At the r2SCAN level, Mn₃Hf₂Si [C2/m] shows an unsigned on-site spin magnetic moment (Hf, w/ SOC) of 0.25 Bohr magnetons and a total ms (with SOC) of 1.65 μB per formula unit.
According to r2SCAN, Au₂FeLa₅ [Pbam] has an unsigned on-site spin magnetic moment (Fe, w/ SOC) of 0.85 Bohr magnetons.
According to r2SCAN+U, VTa₂Ba₃O₉ [P-3m1] has an unsigned on-site spin magnetic moment (V, w/ SOC) of 2.10 Bohr magnetons.
At the r2SCAN level, ScTaFeCo [P4mm] shows an unsigned on-site spin magnetic moment (Sc, w/ SOC) of 0.24 Bohr magnetons, an unsigned on-site spin magnetic moment (Fe, w/ SOC) of 1.41 Bohr magnetons and an unsigned on-site spin magnetic moment (Co, w/ SOC) of 1.37 Bohr magnetons.